Computed values

When H_i in a-Ga-Zn-O (Ga:Zn = 1:2) (156-atom sample no. 6) is calculated with r2SCAN + transition-state theory (remark: a learned potential made the glass; not checked against measurements), the ratio of proton to deuteron diffusivity at 100 °C is 2.7 and the ratio of proton to deuteron diffusivity at 400 °C is 1.7.
We ran r2SCAN + transition-state theory on H_i in a-In-Sn-Zn-O (In:Sn:Zn = 1:1:1) (150-atom sample no. 1) (remark: a learned potential made the glass; not checked against measurements) and found that its ratio of proton to deuteron diffusivity at 100 °C is 3.0, its ratio of proton to deuteron diffusivity at 200 °C is 2.2, its ratio of proton to deuteron diffusivity at 300 °C is 1.8 and its ratio of proton to deuteron diffusivity at 400 °C is 1.6.